First-principles data

r2SCAN+rVV10 gives the polar Pca2₁ phase of Hf0.5Zr0.5O2 with 3.12 cat.% Ba and compensating vacancies on 1.56% of O sites ((001) epitaxial film, biaxial strain of -3%, alloy modelled by one Zr16Hf15BaO63 SQS, spatially uniform switching by oxygen transit through the metal planes, via Pbcm) (remark: not checked against measurements) a transition-state energy for polarization switching, relative to the initial polar state of 105.4 meV per formula unit, a reaction energy of polarization switching, E_final − E_initial, without dopant rearrangement of 0.6 meV per formula unit and a Ps along c (ΔP/2) of 61.2 μC/cm2.
LDA gives the polar Pca2₁ phase of HfO2 with 6.25 cat.% La and compensating vacancies on 1.56% of O sites ((001) layer under equibiaxial strain of -3%, one Hf30La2O63 special quasi-random cell, domain-wall-free polarization reversal through the tetragonal phase) (remark: not checked against measurements; the tetragonal structure is distorted) a transition-state energy for polarization switching, relative to the initial polar state of 71.2 meV per formula unit, a reaction energy of polarization switching, E_final − E_initial, without dopant rearrangement of 52.4 meV per formula unit and a Ps along c (ΔP/2) of 57.0 μC/cm2.
r2SCAN+rVV10 gives the polar Pca2₁ phase of Hf0.5Zr0.5O2 with 6.25 cat.% Mg and compensating vacancies on 3.12% of O sites (film orientation (001), biaxial strain 0%, one Hf15Zr15Mg2O62 SQS, switching path: uniform, polar ↔ spacer layer swap) (remark: not checked against measurements) a transition-state energy for polarization switching, relative to the initial polar state of 52.1 meV per formula unit, a reaction energy of polarization switching, E_final − E_initial, without dopant rearrangement of 39.9 meV per formula unit and a Ps along c (ΔP/2) of 45.0 μC/cm2.
HSE06 on r2SCAN+rVV10 geometries gives the polar Pca2₁ phase of ZrO2 with 6.25 cat.% Pr and compensating vacancies on 1.56% of O sites (zero stress, one Zr30Pr2O63 SQS supercell, best unconstrained minimum-energy path found for switching 32 f.u.) (remark: not checked against measurements) a transition-state energy for polarization switching, relative to the initial polar state of 26.6 meV per formula unit.